First-principles data

amorphous form of InGaZnO4, Zn atom (bonded to 5 O; 3.04 Å from the defect) at interstitial H (charge -1; as H on metal; nearest metals Ga at 1.6 Å, Zn at 1.7 Å, In at 2.9 Å, Zn at 3.0 Å and Zn at 3.5 Å) | r2SCAN (remark: not checked against measurements; a learned potential made the glass; usually not the lowest form at this charge; includes a lasting rearrangement of the glass; without the cell's charged background, about 0.2 eV higher per unit of positive charge; with the core hole its sign may differ) | initial-state zinc 1s core-electron binding energy minus its mean value in the film without defects: -0.36 eV | change in the atom's initial-state Zn 1s binding energy on introducing the defect: -0.44 eV